Calculated properties

* YPdZn(210) surface [Pnma, no. 62], terminated by Pd over Y: r2SCAN outward relaxation of surface Pd atoms relative to the slab center -0.19 Å
* La2NiAgZn(001) surface [P2_1/m, no. 11], terminated by LaAg over Zn: r2SCAN outward relaxation of surface Ag atoms relative to the slab center -0.17 Å, outward relaxation of surface La atoms relative to the slab center -0.02 Å
* L12 TaIr3(110) surface [Pm-3m, no. 221], terminated by half a plane of Ir over TaIr: r2SCAN outward relaxation of surface Ir atoms relative to the slab center -0.17 Å
* La3BO3N2(100) surface [Pnma, no. 62], terminated by O over O and O: r2SCAN outward relaxation of surface O atoms relative to the slab center -0.26 Å
* BaMn2P2(103) surface [I4/mmm, no. 139], terminated by Mn over P: r2SCAN outward relaxation of surface Mn atoms relative to the slab center -0.15 Å
* Ca3Al3SbSi2O14(10-10) surface [P321, no. 150], terminated by O over Ca: r2SCAN outward relaxation of surface O atoms relative to the slab center -0.10 Å
* Sc6In2O(110) surface [Fm-3m, no. 225], terminated by half a plane of Sc over Sc2In2O: r2SCAN outward relaxation of surface Sc atoms relative to the slab center -0.07 Å
* Zr3Cu4Si6 [I4/mmm], (107) surface, ending in Cu over ZrSi: r2SCAN outward relaxation of surface Cu atoms relative to the slab center -0.07 Å
* Ba2Al7Si(112) surface [P-4m2, no. 115], terminated by 2 Al over Ba2Al3Si: r2SCAN outward relaxation of surface Al atoms relative to the slab center -0.16 Å
* NaBr·2H2O(001) surface [P2_1/c, no. 14], terminated by Na over H: r²SCAN+rVV10 outward relaxation of surface Na atoms relative to the slab center -1.49 Å
* BaY2S3(10-10) surface [P-3m1, no. 164], terminated by S (out of YS) over Y (out of YS) and BaS: r2SCAN outward relaxation of surface S atoms relative to the slab center -0.11 Å
* GeSi3O8(10-10) surface [P3_221, no. 154], terminated by half a plane of Si over 2 O: r2SCAN outward relaxation of surface Si atoms relative to the slab center -1.39 Å
* Zn2Ge3O8(111) surface [C2/m, no. 12], terminated by O over GeO: r2SCAN outward relaxation of surface O atoms relative to the slab center -0.04 Å
* Ca3BiO6(10-11) surface [R-3, no. 148], terminated by half a plane of Bi over CaO2: r2SCAN outward relaxation of surface Bi atoms relative to the slab center -0.01 Å
* half-Heusler TaRhSn(110) surface, terminated by TaRhSn over TaRhSn: r2SCAN outward relaxation of surface Ta atoms relative to the slab center -0.17 Å, outward relaxation of surface Rh atoms relative to the slab center -0.12 Å, outward relaxation of surface Sn atoms relative to the slab center 0.26 Å
* UFeSi(100) surface [Pnma, no. 62], terminated by Si over Fe: r2SCAN outward relaxation of surface Si atoms relative to the slab center -0.02 Å
* WNi6Ga(101) surface [P4/mmm, no. 123], terminated by half a plane of NiGa over 2 Ni: r2SCAN outward relaxation of surface Ni atoms relative to the slab center -0.14 Å, outward relaxation of surface Ga atoms relative to the slab center -0.17 Å
* Ag2O3(010) surface [Fdd2, no. 43], terminated by O over Ag: r2SCAN outward relaxation of surface O atoms relative to the slab center -0.07 Å
* K3AuSn4(010) surface [Pmmn, no. 59], terminated by K over Sn: r2SCAN outward relaxation of surface K atoms relative to the slab center -0.35 Å
* Al2(CN2)3(01-12) surface [R-3c, no. 167], terminated by N over C: r2SCAN outward relaxation of surface N atoms relative to the slab center -0.19 Å
* NZP-type SrZr4(PO4)6(0001) surface, terminated by Zr over 3 O: r2SCAN outward relaxation of surface Zr atoms relative to the slab center -1.64 Å
* MoAs2(10-1) surface [C2/m, no. 12], terminated by As over As and Mo: r2SCAN outward relaxation of surface As atoms relative to the slab center -0.13 Å
* BiCu3S4(001) surface [I-42m, no. 121], terminated by half a plane of Cu over 2 S: r2SCAN outward relaxation of surface Cu atoms relative to the slab center -1.07 Å
* Ti6PdSb(110) surface [Pm-3, no. 200], terminated by half a plane of PdSb over 2 Ti: r2SCAN outward relaxation of surface Pd atoms relative to the slab center -0.26 Å, outward relaxation of surface Sb atoms relative to the slab center 0.06 Å
* YFe4Al8(110) surface [I4/mmm, no. 139], terminated by half a plane of Fe over 2 Al: r2SCAN outward relaxation of surface Fe atoms relative to the slab center -0.15 Å
* Ba3Mg7In4(010) surface [C2/m, no. 12], terminated by Ba3Mg7In4 over Ba3Mg7In4: r2SCAN outward relaxation of surface In atoms relative to the slab center 0.05 Å
* Ag4Cu3F10(102) surface [I4/mmm, no. 139], terminated by CuF2 over AgF, AgF, CuF2 and AgF: r2SCAN outward relaxation of surface Cu atoms relative to the slab center -0.61 Å
* Mo [Im-3m], (100) surface, ending in half a plane of Mo over Mo: r2SCAN outward relaxation of surface Mo atoms relative to the slab center -0.28 Å
* Sb6O7(SO4)2(110) surface [Ccc2, no. 37], terminated by half a plane of O over S (out of OS), O, O (out of OS), O, Sb, half a plane of O and Sb: r2SCAN outward relaxation of surface O atoms relative to the slab center -0.22 Å
* Sr2GeO4(001) surface [Fddd, no. 70], terminated by 2 O over Sr2Ge: r2SCAN outward relaxation of surface O atoms relative to the slab center -0.14 Å
* YPd2Ge(101) surface [Pnma, no. 62], terminated by Y over Y and Pd2Ge: r2SCAN outward relaxation of surface Y atoms relative to the slab center -0.21 Å
* ErIrSi(001) surface [Pnma, no. 62], terminated by Er over Si: r2SCAN outward relaxation of surface Er atoms relative to the slab center -0.06 Å